Calculated properties

ordered Cu₂CoSi₀.₅Ge₀.₅O₅ (Cm) / DFT (r2SCAN) (remark: doubtful) / ΔH_mix relative to Cu₂CoSiO₅ (C2/m) and Cu₂CoGeO₅ (C2/m): 1.443 meV per atom